{"formula": "SnGaInO5", "sg": "P2/m", "xc": "r2SCAN+rVV10", "ρ [g/cm³]": 6.26, "formation energy with respect to competing phases [meV atom⁻¹]": 26, "cohesive energy [eV per atom]": 4.90}